amorphous In-Zn oxide (In:Zn = 1:5), Zn atom (bonded to 4 O; 2.72 Å from the defect) at an O vacancy holding one H (charge +1; as H on metal; the missing O was bonded to 1 In and 3 Zn; nearest metals Zn at 2.0 Å, Zn at 2.2 Å, In at 2.6 Å, Zn at 2.7 Å and Zn at 3.2 Å); HSE06 on r²SCAN geometries (remark: such values missed their lab check; a learned potential made the glass); ⁶⁷Zn quadrupolar coupling constant C_Q 37.3 MHz
amorphous InGaZnO$_4$ quenched at 3 K/ps, Zn atom (bonded to 5 O; 2.92 Å from the defect) at an O vacancy with one H 2.1 Å away (charge -1; as H on metal; the missing O was bonded to 2 In, 1 Ga and 1 Zn; the metals nearest to the vacant site are In at 1.3 Å, In at 2.1 Å, Ga at 2.3 Å, Zn at 2.7 Å and Ga at 3.4 Å); r2SCAN (remark: such values missed their lab check; a learned potential made the glass; metals trap two of the electrons, and in HSE06 such forms are almost never as stable as charge +1); ⁶⁷Zn quadrupolar coupling constant C_Q -26.2 MHz; electric field gradient asymmetry parameter 0.57
amorphous indium-zinc oxide (1:3 In:Zn), Zn atom (bonded to 4 O; 3.69 Å from the defect) at an O vacancy (charge +2; the missing O was bonded to 4 Zn; nearest metals Zn at 2.2 Å, Zn at 2.4 Å, Zn at 2.5 Å, Zn at 2.8 Å and Zn at 3.5 Å); r2SCAN (remark: such values missed their lab check; a learned potential made the glass; the sign means little, as η is near 1); ⁶⁷Zn quadrupolar coupling constant C_Q -25.9 MHz; electric field gradient asymmetry parameter 0.95
amorphous InGaZnO_x (In/Ga/Zn molar ratio 1/3/6), Zn atom (bonded to 4 O; 2.85 Å from the defect) at interstitial H (charge +1; as a hydroxyl; nearest metals Zn at 2.3 Å, Zn at 2.4 Å, Zn at 2.5 Å, Ga at 2.8 Å and Zn at 2.8 Å); LAK on r²SCAN geometries (remark: such values missed their lab check; a learned potential made the glass; the sign means little, as η is near 1); ⁶⁷Zn quadrupolar coupling constant C_Q 24.1 MHz
amorphous InGaZnO_x (In/Ga/Zn molar ratio 1/4/1), Zn atom (bonded to 5 O; 3.68 Å from the defect) at an O vacancy holding one H (charge -1; as H on metal; the missing O was bonded to 3 Ga and 1 Zn; nearest metals Ga at 1.5 Å, Ga at 1.8 Å, Zn at 2.2 Å, Ga at 2.4 Å and Zn at 3.4 Å); HSE06 on r²SCAN geometries (remark: such values missed their lab check; a learned potential made the glass; it may ionize in a larger cell; metals trap two of the electrons, and in HSE06 such forms are almost never as stable as charge +1); ⁶⁷Zn quadrupolar coupling constant C_Q 18.8 MHz
amorphous Ga-Zn oxide (Ga:Zn = 1:1), Zn atom (bonded to 4 O; 3.50 Å from the defect) at an O vacancy holding one H (charge -1; as H on metal; the missing O was bonded to 2 Ga and 1 Zn; nearest metals Ga at 1.2 Å, Ga at 1.8 Å, Zn at 2.1 Å, Ga at 3.4 Å and Ga at 3.7 Å); LAK on r²SCAN geometries (remark: such values missed their lab check; a learned potential made the glass; metals trap two of the electrons); ⁶⁷Zn quadrupolar coupling constant C_Q 19.0 MHz
amorphous indium-zinc oxide (1:2 In:Zn), Zn atom (neighbours O at 1.93, 1.99, 2.15 and 2.38 Å; H at 1.68 Å; nearest metal Zn at 2.62 Å; 1.68 Å from the defect) at an O vacancy holding two H (charge 0; as two H on metals; the missing O was bonded to 2 In and 2 Zn; nearest metals In at 2.1 Å, Zn at 2.2 Å, Zn at 2.4 Å, In at 2.8 Å and Zn at 3.0 Å); r2SCAN (remark: such values missed their lab check; a learned potential made the glass; includes a lasting rearrangement of the glass); ⁶⁷Zn quadrupolar coupling constant C_Q -19.3 MHz; electric field gradient asymmetry parameter 0.43
amorphous gallium-zinc oxide (1:5 Ga:Zn), Zn atom (bonded to 4 O; 2.57 Å from the defect) (the lower in coupling of 2 such) at interstitial H (charge +1; as a hydroxyl; nearest metals Zn at 2.3 Å, Zn at 2.3 Å, Zn at 2.5 Å, Zn at 2.6 Å and Zn at 2.6 Å); r2SCAN (remark: such values missed their lab check; a learned potential made the glass); ⁶⁷Zn quadrupolar coupling constant C_Q 26.0 MHz; electric field gradient asymmetry parameter 0.58
amorphous gallium-zinc oxide (1:2 Ga:Zn), Zn atom (bonded to 4 O; 3.77 Å from the defect) at interstitial H (charge +1; as a hydroxyl; nearest metals Zn at 2.3 Å, Zn at 2.4 Å, Ga at 2.5 Å, Zn at 2.8 Å and Zn at 3.0 Å); r2SCAN (remark: such values missed their lab check; a learned potential made the glass); ⁶⁷Zn quadrupolar coupling constant C_Q 21.5 MHz; electric field gradient asymmetry parameter 0.31